{"formula": "HfSSe/WSSe bilayer", "xc": "HSE06 with r²SCAN's spin-orbit shift", "calculated band gap of WSSe [eV]": 1.90, "calculated band gap of HfSSe [eV]": 1.41}
{"formula": "HfSe2 on HfS2", "xc": "HSE06 with r²SCAN's spin-orbit shift", "calculated band gap of HfS2 [eV]": 2.01, "calculated band gap of HfSe2 [eV]": 1.13}
{"formula": "MoTeS on MoSe2", "xc": "HSE06 with r²SCAN's spin-orbit shift", "calculated band gap of MoSe2 [eV]": 1.79, "calculated band gap of MoTeS [eV]": 1.49}
{"formula": "HfSe2/ZrSeS bilayer", "xc": "HSE06 with r²SCAN's spin-orbit shift", "calculated band gap of ZrSeS [eV]": 1.38, "calculated band gap of HfSe2 [eV]": 1.13}
{"formula": "MoS2/ZrSe2 bilayer", "xc": "HSE06 with r²SCAN's spin-orbit shift", "calculated band gap of ZrSe2 [eV]": 1.08, "calculated band gap of MoS2 [eV]": 2.07}
{"formula": "BiTeCl/PtSe2 bilayer", "xc": "HSE06 with r²SCAN's spin-orbit shift", "calculated band gap of PtSe2 [eV]": 1.74, "calculated band gap of BiTeCl [eV]": 1.54}
{"formula": "SnSe2/HfSeS bilayer", "xc": "HSE06 with r²SCAN's spin-orbit shift", "calculated band gap of HfSeS [eV]": 1.41, "calculated band gap of SnSe2 [eV]": 1.45}
{"formula": "HfSeS/MoS2 bilayer", "xc": "HSE06 with r²SCAN's spin-orbit shift", "calculated band gap of MoS2 [eV]": 2.07, "calculated band gap of HfSeS [eV]": 1.41}
{"formula": "BiTeBr on HfSeS", "xc": "HSE06 with r²SCAN's spin-orbit shift", "calculated band gap of HfSeS [eV]": 1.41, "calculated band gap of BiTeBr [eV]": 1.41}
{"formula": "WSeS/PtTeS bilayer", "xc": "HSE06 with r²SCAN's spin-orbit shift", "calculated band gap of PtTeS [eV]": 1.23, "calculated band gap of WSeS [eV]": 1.90}
{"formula": "PbBi2Te4/SnS2 bilayer", "xc": "HSE06 with r²SCAN's spin-orbit shift", "calculated band gap of SnS2 [eV]": 2.46}
{"formula": "PbBi2Te4/phosphorene bilayer", "xc": "HSE06 with r²SCAN's spin-orbit shift", "calculated band gap of phosphorene [eV]": 1.55}
{"formula": "SnSe on PtTeSe", "xc": "HSE06 with r²SCAN's spin-orbit shift", "calculated band gap of PtTeSe [eV]": 1.13, "calculated band gap of SnSe [eV]": 1.51}
{"formula": "SnSe2/InSe bilayer", "xc": "HSE06 with r²SCAN's spin-orbit shift", "calculated band gap of InSe [eV]": 2.39, "calculated band gap of SnSe2 [eV]": 1.45}
{"formula": "HfNCl/BiOBr bilayer", "xc": "HSE06 with r²SCAN's spin-orbit shift", "calculated band gap of BiOBr [eV]": 3.08, "calculated band gap of HfNCl [eV]": 3.37}
{"formula": "Bi2Se3/SiH bilayer", "xc": "HSE06 with r²SCAN's spin-orbit shift", "calculated band gap of SiH [eV]": 2.91, "calculated band gap of Bi2Se3 [eV]": 0.915}